Computed values

Within PBE0, trigonal F6 K2 Th1 in P-31m is found to have a net magnetization of 0.00 μB/atom.

L12 Mn3Sb in Pm-3m was studied in r2SCAN, where its net magnetization equals 0.79 μB/atom.

trigonal Eu1 Li4 O4 Yb1 in P-3m1 was studied in r2SCAN, where its net magnetization equals 0.73 μB/atom.

Within PBE, orthorhombic Ba1 Dy1 La1 Mg1 S4 Se1 in Cmc21 (remark: 4f moments left out) is found to have a net magnetization of 0.00 μB/atom.

hexagonal Ca2 Li2 O4 Sr1 in P63/mmc was studied in r2SCAN, where its net magnetization equals 0.00 μB/atom.

Within r2SCAN+rVV10, Ni2O(OH)3 in Cm (remark: the magnetic order is undecided) is found to have a net magnetization of 0.00 μB/atom.

Within r2SCAN, trigonal Be2 Ga2 Lu1 Sc1 in P3m1 is found to have a net magnetization of 0.00 μB/atom.

tetragonal As1 O4 Pr1 in I41/a was studied in r2SCAN (remark: 4f moments left out), where its net magnetization equals 0.00 μB/atom.

Within r2SCAN, Sc2MgBe in Fm-3m is found to have a net magnetization of 0.00 μB/atom.

orthorhombic S3 Sn1 Ti1 in Pnma was studied in PBEsol, where its net magnetization equals 0.00 μB/atom.

Within r2SCAN, rock-salt HgTe is found to have a net magnetization of 0.00 μB/atom.

orthorhombic O3 Tl1 V1 in Pbcm was studied in r2SCAN, where its net magnetization equals 0.00 μB/atom.

Within r2SCAN, B2 MgAu is found to have a net magnetization of 0.00 μB/atom.

tetragonal F2 Rb1 in I4/mmm was studied in PBE0, where its net magnetization equals 0.00 μB/atom.

Within r2SCAN, monoclinic Ga1 H4 Li1 in C2/c is found to have a net magnetization of 0.00 μB/atom.

Within r2SCAN+D4, PtIBr in Pc is found to have a net magnetization of 0.00 μB/atom.